With optB88-vdW, we obtain for Ca2 La1 Y1 Zn2 (Pm) (remark: doubtful: it includes the strain energy of another functional's geometry) a formation energy referenced to the I4mm phases of CaLaZn and CaYZn of 11.45 meV atom⁻¹.